Computed values

CeScS2 (Fd-3m)
functional: DFT (PBE)
calculated band gap: 0.00 eV

NaScTi2O6 (R3)
functional: hybrid DFT (HSE06)
calculated band gap: 4.89 eV